Calculated properties

Within DD-PBE0 on HSE06 geometries, magnesium at the zirconium position adjacent to chlorine at the oxygen position in baddeleyite (ZrO₂) (charge -2, spin 1/2, on the O site with 3 Zr at a mean 2.09 Å, about C1 symmetry, nucleus: Zr with 7 O at 2.03 to 2.28 Å, 3.98 Å from the atom with the most spin) (remark: not checked against measurements) is found to have a ⁹¹Zr quadrupole coupling constant C_Q of -27.7 MHz.